Calculations on ScInAl<sub>2</sub>N<sub>4</sub> [#111] with PET-OMAD-S+D3(BJ) (machine-learned potential) yield a shear modulus (Hill average) of 70.85 GPa, a Young's modulus (Hill average) of 186.8 GPa, an elastic constant C11 of 226.5 GPa, an elastic constant C12 of 139.0 GPa, an elastic constant C13 of 140.1 GPa and an elastic constant C33 of 253.0 GPa.
Calculations on ordered CdSe<sub>0.5</sub>Te<sub>0.5</sub> [#160] (at the lattice parameters of Hg<sub>2</sub>SeTe) with GGA-PBEsol yield a shear modulus (Hill average) of 14.89 GPa, a Young's modulus (Hill average) of 39.93 GPa, an elastic constant C11 of 65.76 GPa, an elastic constant C12 of 31.37 GPa, an elastic constant C13 of 28.08 GPa and an elastic constant C33 of 70.12 GPa.
With r²SCAN, we obtain for alpha-CuGaO<sub>2</sub> a shear modulus (Hill average) of 66.58 GPa, a Young's modulus (Hill average) of 177.2 GPa, an elastic constant C11 of 261.1 GPa, an elastic constant C12 of 92.30 GPa and an elastic constant C13 of 106.5 GPa.
With Stillinger-Weber (force field), we obtain for Hg2Cd3S2Se3 [R3m] a shear modulus (Hill average) of 28.48 GPa, a Young's modulus (Hill average) of 73.30 GPa, an elastic constant C11 of 98.75 GPa, an elastic constant C12 of 38.12 GPa, an elastic constant C13 of 35.20 GPa and an elastic constant C33 of 101.8 GPa.
Calculations on ZnAl<sub>7</sub> [#123] with PET-OMAD-S (machine-learned potential) yield a shear modulus (Hill average) of 33.58 GPa, a Young's modulus (Hill average) of 87.80 GPa, an elastic constant C11 of 123.2 GPa, an elastic constant C12 of 48.71 GPa, an elastic constant C13 of 56.28 GPa and an elastic constant C33 of 114.8 GPa.
Calculations on ScGaMgO<sub>4</sub> [#160] with MACE-MPA-0 (machine-learned potential) yield a shear modulus (Hill average) of 63.46 GPa, a Young's modulus (Hill average) of 167.3 GPa, an elastic constant C11 of 241.7 GPa, an elastic constant C12 of 124.1 GPa, an elastic constant C13 of 104.9 GPa and an elastic constant C33 of 229.8 GPa.
Calculations on ordered In<sub>0.5</sub>Al<sub>0.5</sub>N [#123] with GGA-PBE yield a shear modulus (Hill average) of 127.2 GPa, a Young's modulus (Hill average) of 312.7 GPa, an elastic constant C11 of 392.4 GPa, an elastic constant C12 of 47.84 GPa and an elastic constant C13 of 136.4 GPa.
With MACE-MPA-0 (machine-learned potential), we obtain for TaSi<sub>4</sub>C<sub>5</sub> [#44] a shear modulus (Hill average) of 102.4 GPa and a Young's modulus (Hill average) of 259.1 GPa.